Q: What does DFT-LDA give for Ra3SrSe4 in Cmmm, No. 65?
A: The cell volume per atom is 35.3 Å^3/atom.

Task: estimate the SG4 result for TiAuZnSi in Pmmm, No. 47 (remark: without LO-TO splitting).
Answer: top zone-centre optical mode 332 1/cm

Task: estimate the r2SCAN+rVV10 result for HfMo2O8 in P-3m1 (-3.6% biaxial strain in the (0001) plane).
Answer: E_strained − E_unstrained 12.86 meV per atom and half-trace of the in-plane stress tensor (compression negative) -4.023 GPa

Task: estimate the GGA-PBEsol result for LiAgAl2Se4 in I-42m, No. 121 (applied [110]–[001] shear of +5.4%).
Answer: lowest q = 0 optical phonon frequency ν_opt (minus sign if imaginary) 53.61 1/cm, ε∞ (isotropic average) 6.121 and long-wavelength index of refraction (isotropic average) 2.474

Q: What does GGA-PBEsol give for SrMgNiGa in R3m, No. 160?
A: The directionally averaged resistivity–mean free path product is 14.80 10⁻¹⁶ Ω m², the ab-plane ρ × λ is 11.25 10⁻¹⁶ Ω m², the ρ × λ parallel to the c axis is 40.27 10⁻¹⁶ Ω m², the Poisson's ratio (Voigt–Reuss–Hill average) is 0.272, the longitudinal wave velocity of the polycrystalline aggregate is 4.118 km s⁻¹ and the transverse sound velocity vt of the polycrystalline aggregate is 2.304 km s⁻¹.

Q: What does GGA-PBEsol give for Sc2AlN3 in C2/m (remark: doubtful: the gap is so narrow that the bands may be inverted)?
A: The CBM effective mass is 0.28 m₀.

Task: estimate the SevenNet-0 (machine-learned potential) result for CsRbAu2O4 in Amm2, No. 38 (P = 1 GPa) (remark: without LO-TO splitting).
Answer: top zone-centre optical mode 551 1/cm

Task: estimate the SevenNet-0 (machine-learned potential) result for niobium(IV) selenide in P42/mnm, No. 136 (P = 2.5 GPa) (remark: without LO-TO splitting).
Answer: top zone-centre optical mode 267 1/cm

Task: estimate the MS-PBEl result for Zn2NiSi in P63/mmc.
Answer: electronic density of states near the Fermi level (within about 0.2 eV) 0.283 states/eV per atom

Q: What does GGA-PBEsol give for Al3AsSb2 in P3m1?
A: The hole effective mass mh* harmonically averaged over directions is 0.183 m₀, the arithmetic mean of the Voigt and Reuss shear moduli is 31.67 GPa, the Hill-averaged Young's modulus is 80.44 GPa, the elastic modulus C11 is 105.3 GPa and the elastic modulus C12 is 36.59 GPa.

Task: estimate the DFT-LDA result for NaHI2 in I4/mcm.
Answer: theoretical direct gap Eg,dir 2.936 eV

In the lab, Mg3N2 (anti-bixbyite, Ia-3) at ambient pressure shows a band gap of 2.8 eV.
Q: What does DD-RSH-CAM give for Mg3N2 in R-3c (at 8 GPa)?
A: The theoretical direct gap Eg,dir is 2.954 eV.